First-principles data

Ba2HfF8 (Cm)
functional: r²SCAN
heat of formation: -4.17 eV atom⁻¹

TaGaCdO₅ (C2/c)
functional: r²SCAN
heat of formation: -2.32 eV atom⁻¹

Ga₂Ir₃V (P4/mmm)
functional: r²SCAN
heat of formation: -0.50 eV atom⁻¹

Ti₅HfC₃ (C2/m)
functional: r²SCAN
heat of formation: -0.70 eV atom⁻¹

Ir₃RhNb₂ (Cmmm)
functional: r²SCAN
heat of formation: -0.63 eV atom⁻¹

Rh₂PbTl₂O₆ (C2/m)
functional: r²SCAN
heat of formation: -0.90 eV atom⁻¹

AgSb₂TeS₃ (R-3m)
functional: r2SCAN+rVV10
heat of formation: -0.16 eV atom⁻¹

Sc3ZrCo2 (Pmc21)
functional: r²SCAN
heat of formation: -0.12 eV atom⁻¹

MoSrBa₂O₆ (P2₁/c)
functional: r²SCAN
heat of formation: -2.87 eV atom⁻¹

KSc(SeO3)2 (Pnma)
functional: r²SCAN
heat of formation: -1.91 eV atom⁻¹

CdMgCs₂P₂ (P-4m2)
functional: r2SCAN+rVV10
heat of formation: -0.66 eV atom⁻¹

MgV₄Sb₂P₆O₂₄ (C2)
functional: r2SCAN+U
heat of formation: -2.36 eV atom⁻¹